DFT results

Within B2GP-PLYP-D3(BJ)//ωB97X-D3(BJ), the reaction PO2Cl(g) + e⁻ → PO2⁺(g) + Cl⁻(g) + e⁻ (remark: not checked against measurements) is found to have a minimum energy thermochemically required for the reaction at 0 K of 10.59 eV.
Within LAK with a full core hole on r2SCAN geometries, an O atom (neighbours Zn at 2.04 Å (which has 5 O), In at 2.08 Å (5 O), In at 2.09 Å (6 O)) in amorphous indium gallium zinc oxide with an atomic ratio of In:Ga:Zn = 10:1:1 (defect-free, quenched sample 3, rearranged to a lower form, 1 eV broadening, energy scale calibrated to ZnO's measured peak) (remark: such values missed their lab check; a learned potential made the glass) is found to have an O K-edge onset energy (σ = 0.25 Mb) of 530.89 eV, a centre of gravity of the oxygen K-edge X-ray absorption spectrum over 528–548 eV of 538.24 eV, an O K-edge XAS peak position (1st of 3 peaks) of 532.5 eV, a hν at the 2nd of 3 O K-edge absorption maxima of 534.2 eV and an O K-edge absorption peak energy (3rd of 3 peaks) of 536.2 eV.
Within HSE, a Si dangling bond (backed by two O and one Si) with added H near the interface of SiO2 on Si0.75Ge0.25(110) strained to Si (1.4 Å into the amorphous SiO2 from interface 1) (remark: one site in one model; a lower structure may be missing; this method missed its lab check) is found to have a binding energy (positive if bound) relative to interstitial H 9.5 Å into the Si0.75Ge0.25 (Fermi level at the VBM of Si0.75Ge0.25) of 2.28 eV, a binding energy (positive if bound) relative to interstitial H 9.5 Å into the Si0.75Ge0.25 (Fermi level at mid-gap of Si0.75Ge0.25) of 3.08 eV and a binding energy (positive if bound) relative to interstitial H 9.5 Å into the Si0.75Ge0.25 (Fermi level at the CBM of Si0.75Ge0.25) of 2.69 eV.
Within rev-vdW-DF2, the band of the O-H stretch of weakly hydrogen-bonded OH bonded to Si (one mode per cell) at the reacting site after the step O-H* + SiH3(NiPr2) → O-SiH3* + HNiPr2 on SiO2(101) (α-cristobalite, 4.9 single silanols/nm²) (1.6 nm² cell) (remark: not checked against measurements; the product may have lower forms) is found to have an infrared intensity per cell for polarization perpendicular to the surface of 1.4 km/mol.
Within r2SCAN+rVV10, boron-doped wurtzite Al0.75Sc0.25N (12.5% of cation sites) (stress-free, one quasi-random Al30Sc12B6N48 cell) (remark: not checked against measurements) is found to have an a-axis lattice parameter of 3.199 angstrom and a unit-cell edge c of 4.857 angstrom.
Within r2SCAN+rVV10, wurtzite ZnO with Ca on 8.33% of the cation sites ((0001) film at 0% biaxial strain, one quasi-random Zn44Ca4O48 cell) (remark: this method missed its lab check) is found to have an ε∞ (E ⊥ c) of 4.21 and an optical dielectric constant along the c-axis of 4.26.
Within scalar-relativistic r2SCAN, an isolated system of one neutral lithium atom and one neutral rhenium atom (lowest electronic state found, relative to the separate atoms) (remark: not checked against measurements; lacks spin-orbit coupling, which matters here) is found to have an interatomic potential at 1.3 Å of 8.167 eV, an interatomic potential at 1.4 Å of 5.819 eV, an interatomic potential at 1.5 Å of 4.267 eV, an interatomic potential at 1.6 Å of 2.872 eV, an interatomic potential at 1.8 Å of 0.938 eV and an interatomic potential at 2 Å of -0.118 eV.
Rhenium on the tungsten site in tungstenite (tungsten disulfide) in P63/mmc, No. 194 was studied in r2SCAN+rVV10 (remark: this charge state isn't settled), where its Q_Bader(Re), q = +1 equals 1.04 e and its Q_Bader(Re), q = -1 equals 0.95 e.